Calculated properties

| formula | symmetry | system | method | remark | result |
|---|---|---|---|---|---|
| Mg1 P1 Rb1 | P4/nmm, tetragonal | - | PBEsol | - | electron band mass 0.18 m_0 |
| F6 Li1 Ru1 | R-3, rhombohedral | - | HSE06 | - | mean atomic volume 13.8 Å^3/atom |
| Al4 Ba2 Ga3 In1 Sr2 | I4mm, tetragonal | - | PBEsol | - | density of electronic states g(E) within roughly 0.4 eV on either side of the Fermi level 0.367 states/eV per atom; G_VRH 25.49 GPa; modulus of elasticity (Hill average) 61.64 GPa; largest normal-mode wavenumber at the simulation cell's Brillouin-zone center 261.7 1/cm; ΔH_mix relative to BaSrGa2Al2 (P4mm) and BaSrIn2Al2 (P4mm) 4.890 meV atom⁻¹; isotropic Poisson ratio (VRH) 0.209 |
| In1 P1 S3 | C2/m, monoclinic | - | HSE06+D3(BJ) | without LO-TO splitting | highest phonon wavenumber at q = 0 (without LO–TO splitting) 460 1/cm |
| Cs4 P2 Zn1 | R-3m, rhombohedral | -0.8% (0001) biaxial strain | mTASK | - | computed band gap 3.22 eV |
| Ga1 In1 La2 O6 | R-3, rhombohedral | - | r²SCAN | - | static relative permittivity 42.9 |
| Mg3HgS2Se2 | Pmm2 | - | PBEsol | - | static relative permittivity 9.3 |
| Au1 Br5 Li4 | R3m, rhombohedral | - | B3PW91 | - | computed band gap 2.92 eV |